RPA+ on r2SCAN's orbitals predicts that Ni_{i} diffusion in InP (indium(III) phosphide) (q = 0) has a migration barrier in all three dimensions of 0.74 eV.
HSE06 gives Cl_{i} diffusion in rutile germanium oxide (q = +1) a migration energy (E_m) parallel to [0 0 1] of 0.93 eV.
CCSD(T) embedded in RPA+ predicts that Si_{i} diffusion in bixbyite yttrium(III) oxide (q = 0) (remark: this method missed its lab check) has a migration barrier in all three dimensions of 1.54 eV.
HSE06 on a learned potential's paths predicts that migration of the O vacancy in Y3ScO6 (Ia-3) (ion charge: -2, path: the easiest) has an activation energy for migration of 1.00 eV.